First-principles data

Compound; Space group; Case; Method; Result; measured
trigonal In2 S5 Te1; P3m1; -; r2SCAN+rVV10; "density ρ 4.51 g/cm^3; signed distance to the hull of all other phases (positive above) 45 meV/atom; cohesion energy 3.33 eV atom⁻¹"; -
tetragonal Al3 Au1 Sm1; I4mm; -; r²SCAN; "density ρ 7.17 g/cm^3; signed distance to the hull of all other phases (positive above) -43 meV/atom; Fermi-level density of states 0.22 per eV per atom"; -
CuCo2S4; Fd-3m; -; r²SCAN; "density ρ 4.91 g/cm^3; signed distance to the hull of all other phases (positive above) -41 meV/atom; cohesion energy 4.11 eV atom⁻¹; Fermi-level density of states 0.58 per eV per atom"; density 4.84 g/cm³ (carrollite)
Ti2RuO6; Pmn21; -; r2SCAN+U; "density ρ 5.14 g/cm^3; signed distance to the hull of all other phases (positive above) 29 meV/atom"; -
tetragonal Al8 Cu1 Fe4; I4/mmm; NM calculation; r²SCAN; "density ρ 5.20 g/cm^3; cohesion energy 4.19 eV atom⁻¹; Fermi-level density of states 0.122 per eV per atom"; -
monoclinic Ba1 Te4 Y2; P2/m; NM calculation; r²SCAN; "density ρ 4.95 g/cm^3; cohesion energy 4.58 eV atom⁻¹"; -
trigonal Hg1 Te1; P3̄m1; -; r2SCAN+rVV10; "density ρ 8.05 g/cm^3; signed distance to the hull of all other phases (positive above) 97 meV/atom; cohesion energy 1.69 eV atom⁻¹; Fermi-level density of states 0.03 per eV per atom"; Hg1 Te1 (F-43m): density 8.17 g/cm³, cohesive energy 295 kJ/mol (heats of formation)
orthorhombic Cu3 Ge1 O9 Si2; Pmma; -; r2SCAN+U; "density ρ 4.37 g/cm^3; signed distance to the hull of all other phases (positive above) 29 meV/atom"; -